Calculated properties

the first-order saddle point on the gas-phase ligand-exchange pathway from MoF6 + AlH3 to MoHF5 + AlH2F (step 2 of 2 on the singlet surface) was studied in ωB97X-D3(BJ), where its r(Mo–F) of the scissile bond equals 2.26 Å, its MBO(Mo–F) for the bond broken during the reaction equals 0.29, its r(Al–H) of the scissile bond equals 2.05 Å, its MBO(Al–H) for the bond broken during the reaction equals 0.13, its Mo-H internuclear distance for the bond formed in going from reactants to products equals 1.70 Å and its molybdenum-hydrogen bond order from Mayer analysis for the bond that the reaction forms equals 0.80.

Within ωB97X-D3(BJ), the product-side complex on the gas-phase ligand-exchange pathway from MoF6 + Al(C2H5)3 to Mo(C2H5)F5 + Al(C2H5)2F (multiplicity = 1) is found to have a r(Mo–F) of the scissile bond of 2.15 Å, a MBO(Mo–F) for the bond broken during the reaction of 0.43, a r(Al–C) of the scissile bond of 3.49 Å, a MBO(Al–C) for the bond broken during the reaction of 0.00, a Mo-C internuclear distance for the bond formed in going from reactants to products of 2.14 Å and a molybdenum-carbon bond order from Mayer analysis for the bond that the reaction forms of 1.09.

Within ωB97X-D3(BJ), the vapor-phase conversion of MoOF4 and CH3 into MoOF3 and CH3F by an abstraction mechanism is found to have a reacting Mo-F bond length in reactant 1 of 1.84 Å, a Mayer bond order in reactant 1 of the Mo–F bond involved in the reaction of 0.90 and a q_Hirshfeld(Mo) in the first reactant of 1.13 e.

Within ωB97X-D3(BJ), the gas-phase reaction MoF6 + Si(NH2)4 → Mo(NH2)F5 + SiF(NH2)3 (second reactant: a molecular model of an amino group; surface modeled: silicon nitride) is found to have a reacting Mo-F bond length in reactant 1 of 1.82 Å, a Mayer bond order in reactant 1 of the Mo–F bond involved in the reaction of 0.97, a q_Hirshfeld(Mo) in the first reactant of 1.15 e, a length of the reacting Si–N bond in the second reactant of 1.72 Å, a Si-N Mayer BO (reacting bond, reactant 2) of 1.18 and a q(Si) (Hirshfeld, second reactant) of 0.46 e.

the gas-phase reaction MoCl5 + SiF(OSiH3)3 → MoCl4F + SiCl(OSiH3)3 (second reactant: a molecular model of a fluoride; surface modeled: silica) was studied in ωB97X-D3(BJ), where its interatomic distance R(Mo-F) of the newly created bond in the first product equals 1.80 Å, its Mo–F Mayer bond order in the first product (new bond) equals 0.97, its charge on Mo in the first product from Hirshfeld population analysis equals 0.75 e, its r_Si–Cl (new bond in product 2) equals 2.06 Å, its Mayer bond order (MBO) of the newly formed Si–Cl bond in the second product equals 1.12 and its reaction-site Si charge in product 2 (Hirshfeld partitioning) equals 0.57 e.

the vapor-phase conversion of MoOF4 and SiCl3 into MoOF3 and SiCl3F by an abstraction mechanism was studied in ωB97X-D3(BJ), where its reacting Mo-F bond length in reactant 1 equals 1.84 Å, its Mayer bond order in reactant 1 of the Mo–F bond involved in the reaction equals 0.90 and its q_Hirshfeld(Mo) in the first reactant equals 1.13 e.

gaseous MoF(OH)⁻ (sextet, anion of: fluoro(hydroxo)molybdenum) was studied in ωB97X-D3(BJ) (remark: a ground state's spin is unsure), where its internuclear separation R(Mo–F) equals 2.066 Å, its internuclear separation R(Mo–O) equals 2.081 Å and its bond angle ∠(F–Mo–O) equals 172 °.

Within ωB97X-D3(BJ), gaseous MoFCl5⁻ (doublet, anion of: pentachlorofluoromolybdenum) is found to have an internuclear separation R(Mo–F) of 1.835 Å, a shortest distance from the central molybdenum atom to a ligand chlorine atom of 2.291 Å, a longest center-to-ligand Mo–Cl distance of 2.331 Å, a smallest Cl–Mo–Cl bond angle of 90 °, a θ_max(Cl–Mo–Cl) of 179 ° and a smallest chlorine–molybdenum–fluorine angle of 89 °.

the reactant complex (RC) for gas-phase formation of MoO(OSiF(OSiH3)2)F3 from MoOF4 and Si(O)(OSiH3)2 (singlet; second reactant: a molecular model of a silanone, which is an Si=O; surface modeled: silica) was studied in ωB97X-V, where its r(Mo–F) of the scissile bond equals 2.11 Å, its MBO(Mo–F) for the bond broken during the reaction equals 0.38, its Mo-O internuclear distance for the bond formed in going from reactants to products equals 4.22 Å, its molybdenum-oxygen bond order from Mayer analysis for the bond that the reaction forms equals 0.00, its Si-F internuclear distance for the bond formed in going from reactants to products equals 1.76 Å and its silicon-fluorine bond order from Mayer analysis for the bond that the reaction forms equals 0.66.

Within PBE0-D3(BJ), gaseous MoOF2 is found to have a Mo-F bond length (central atom to ligand) of 1.873 Å, a Mo-O bond length (central atom to ligand) of 1.648 Å, a Knizia IAO charge on the central Mo atom of 1.56 e and a Bader charge of the central Mo atom of 2.15 e.

Within ωB97X-D3(BJ), the reactant adduct in the vapor-phase protolysis step MoO2F2 + CH3OH → MoO2(CH3O)F + HF (multiplicity = 1) is found to have a r(Mo–F) of the scissile bond of 1.89 Å, a MBO(Mo–F) for the bond broken during the reaction of 0.73, a r(H–O) of the scissile bond of 0.97 Å, a MBO(H–O) for the bond broken during the reaction of 0.94, a Mo-O internuclear distance for the bond formed in going from reactants to products of 2.26 Å and a molybdenum-oxygen bond order from Mayer analysis for the bond that the reaction forms of 0.31.

the reactant complex of the gas-phase reaction MoOF4 + cyclo[OSiH2OSiH2] → MoO(OSiH2OSiH2F)F3 (singlet; second reactant: a molecular model of a siloxane ring of two Si; surface modeled: silica) was studied in ωB97X-D3(BJ), where its r(Mo–F) of the scissile bond equals 1.87 Å, its MBO(Mo–F) for the bond broken during the reaction equals 0.84, its r(Si–O) of the scissile bond equals 1.70 Å, its MBO(Si–O) for the bond broken during the reaction equals 0.86, its Mo-O internuclear distance for the bond formed in going from reactants to products equals 2.30 Å and its molybdenum-oxygen bond order from Mayer analysis for the bond that the reaction forms equals 0.23.

Within ωB97X-D3(BJ), the vapor-phase conversion of MoF5 and SiH3 into MoF4 and SiH3F by an abstraction mechanism is found to have a reacting Mo-F bond length in reactant 1 of 1.81 Å, a Mayer bond order in reactant 1 of the Mo–F bond involved in the reaction of 0.96 and a q_Hirshfeld(Mo) in the first reactant of 1.08 e.

Within ωB97X-D3(BJ), the gas-phase ligand exchange MoO2F2 + SiH2Cl2 → MoH(O)2F + SiHCl2F is found to have a reacting Mo-F bond length in reactant 1 of 1.84 Å, a Mayer bond order in reactant 1 of the Mo–F bond involved in the reaction of 0.82, a q_Hirshfeld(Mo) in the first reactant of 1.10 e, a length of the reacting Si–H bond in the second reactant of 1.47 Å, a Si-H Mayer BO (reacting bond, reactant 2) of 0.94 and a q(Si) (Hirshfeld, second reactant) of 0.35 e.

Within ωB97X-D3(BJ), the reactant complex of the gas-phase ligand exchange MoO2F2 + BH3 → MoH(O)2F + BH2F (singlet) is found to have a r(Mo–F) of the scissile bond of 1.85 Å, a MBO(Mo–F) for the bond broken during the reaction of 0.87, a r(B–H) of the scissile bond of 1.36 Å, a MBO(B–H) for the bond broken during the reaction of 0.47, a Mo-H internuclear distance for the bond formed in going from reactants to products of 1.85 Å and a molybdenum-hydrogen bond order from Mayer analysis for the bond that the reaction forms of 0.49.

Within ωB97X-D3(BJ), the reactant complex (RC) for MoOF4 + SiCl(OSiH3)3 → MoOClF3 + SiF(OSiH3)3 in the gas phase (singlet; second reactant: a molecular model of a chloride; surface modeled: silica) is found to have a r(Mo–F) of the scissile bond of 1.85 Å, a MBO(Mo–F) for the bond broken during the reaction of 0.87, a r(Si–Cl) of the scissile bond of 2.03 Å, a MBO(Si–Cl) for the bond broken during the reaction of 1.19, a Mo-Cl internuclear distance for the bond formed in going from reactants to products of 4.57 Å and a molybdenum-chlorine bond order from Mayer analysis for the bond that the reaction forms of 0.00.